DFT results

formula, symmetry, system, theory, volume [Å³ per atom]
ClH6IO2, #160, -1% isotropic strain within the (0001) plane, PET-MAD-S 1.6+D3(BJ) (machine-learned potential), 14